PET-MAD-S 1.6 (machine-learned potential) gives V2H (I4_1/amd) ((100) in-plane biaxial strain of -1%) an average volume per atom of 9 Å³/atom.

AM05 gives LuAlGeO5 (Amm2) (under 6 GPa) an average volume per atom of 12 Å³/atom.

PBE predicts that NbV2WSi8 (Pmmm) (under 8 GPa) has an average volume per atom of 13 Å³/atom.

GFN1-xTB (tight binding) predicts that CoNi2Si6 (Immm) has an average volume per atom of 14 Å³/atom.

PBE+U predicts that Mn2InO4 (Fd-3m) has an average volume per atom of 13 Å³/atom.

PBE gives Hf3Zr2C5 (R-3m) (uniaxially strained by +2% along [0001]) an average volume per atom of 13 Å³/atom.

PBE predicts that AuCuSn8 (C222) (uniaxially strained by -1.6% along [010]) has an average volume per atom of 25 Å³/atom.

LDA predicts that AlBN2 (R3m) ((0001) in-plane biaxial strain of -0.5%) has an average volume per atom of 8 Å³/atom.